First-principles data

| formula | symmetry | method | remark | hole effective mass (harmonic mean over directions) [m_e] |
|---|---|---|---|---|
| CdZn4Se4Te | Imm2 | PBEsol | doubtful | 0.531 |